crystal	case	theory	remark	⁷¹Ga quadrupole coupling C_Q (eQV_zz/h) [MHz]
low-density non-crystalline InGaZnO4 (mass density 5.53 g/cm³)	Ga atom (bonded to 4 O; 3.47 Å from the defect) at an O vacancy (charge 0; the missing O was bonded to 4 In; nearest metals In at 2.0 Å, In at 2.1 Å, In at 2.5 Å, In at 2.5 Å and Ga at 3.5 Å)	LAK on r2SCAN geometries	such values missed their lab check; a learned potential made the glass	12.9